DFT results

- tetragonal PbHfN2 (space group P4/nmm, No. 129), on the lattice of PbTiN2: vdW-DF conduction-band effective mass 0.21 mₑ
- monoclinic LaPb2TaO6 (space group C2/m, No. 12), -1.2% biaxial strain in the (001) plane: PBEsol conduction-band effective mass 0.36 mₑ
- orthorhombic Mg2CrWO8 (space group Amm2, No. 38): PBEsol conduction-band effective mass 3.20 mₑ
- tetragonal NaLaHf2O6 (space group I-42m, No. 121), +2% biaxial strain in the (110) plane: r²SCAN (remark: doubtful) conduction-band effective mass 1.34 mₑ
- monoclinic BaPbTi2O6 (space group Pm, No. 6), -1% biaxial strain in the (001) plane: PBEsol conduction-band effective mass 0.72 mₑ
- vacancy-ordered double perovskite cesium tin(IV) bromide: PBE conduction-band effective mass 0.40 mₑ
- monoclinic Hg2ZnTe3 (space group C2, No. 5), +2% biaxial strain in the (001) plane, other dimensions held: LDA (remark: doubtful) conduction-band effective mass 0.23 mₑ
- trigonal ScGe2SbS5 (space group P3m1, No. 156): LDA (remark: doubtful) conduction-band effective mass 0.73 mₑ
- monoclinic GeSi5N8 (space group Pm, No. 6), -1.5% biaxial strain in the (100) plane: LDA conduction-band effective mass 0.83 mₑ
- Sc2InGaO6 (space group P-6m2): r2SCAN+rVV10 conduction-band effective mass 0.42 mₑ
- Bi4Se3Te3 (space group P2/m): r2SCAN+D3(BJ) conduction-band effective mass 0.12 mₑ
- monoclinic zirconium(IV) chloride (space group P2/c, No. 13), -3% uniaxial strain along [100]: r2SCAN+rVV10 (remark: doubtful) conduction-band effective mass 3.27 mₑ
- triclinic H12CuGeN2O6 (space group P-1, No. 2), on the lattice of H12CuSnN2O6: r2SCAN+D3(BJ) conduction-band effective mass 3.45 mₑ
- Hf3SiO8 (space group P2/m), at 3 GPa: PBEsol conduction-band effective mass 0.61 mₑ
- tetragonal CdSnMgO3 (space group P4mm, No. 99): r²SCAN conduction-band effective mass 0.38 mₑ
- trigonal In2AlN3 (space group P-3m1, No. 164), +2.4% uniaxial strain along [11-20]: PBE conduction-band effective mass 0.13 mₑ
- monoclinic YScTa2O8 (space group P2, No. 3), -0.8% biaxial strain in the (001) plane: GLLB-SC (remark: doubtful) conduction-band effective mass 1.93 mₑ
- rutile titania, +2.25% shear strain between [100] and [001]: GFN1-xTB (tight binding) conduction-band effective mass 1.15 mₑ; vs experimental value: unstrained TiO2 (anatase, I41/amd): electron mass 1 m_e (approximate)
- rhombohedral Cd3ZnS3Se (space group R3m, No. 160): revTPSS conduction-band effective mass 0.13 mₑ
- tetragonal HfZrGe2O8 (space group I-4, No. 82), +0.8% biaxial strain in the (001) plane: PBEsol conduction-band effective mass 0.77 mₑ
- rhombohedral InAlSn2O6 (space group R3, No. 146), -0.5% biaxial strain in the (0001) plane: PBEsol conduction-band effective mass 1.34 mₑ
- orthorhombic Mg3PAs (space group Pmm2, No. 25): PBEsol (remark: doubtful) conduction-band effective mass 0.36 mₑ
- orthorhombic PbAs2S4 (space group Pnma, No. 62), -2.25% uniaxial strain along [001], other dimensions held: PBE conduction-band effective mass 0.26 mₑ
- hexagonal AlB5N3P3 (space group P-6m2, No. 187): rev-vdW-DF2 conduction-band effective mass 0.33 mₑ